Within ωB97X-D3(BJ), the product complex of the gas-phase ligand exchange Ti(N(CH3)2)2Cl2 + Zn(C2H5)2 → Ti(N(CH3)2)2(C2H5)Cl + Zn(C2H5)Cl (singlet) is found to have a N-Zn Mayer bond index for the longer of the additional bonds between the reactant fragments of 0.24 and a sum of Hirshfeld atomic charges Σq over the fragment from reactant 1 of -0.11 e.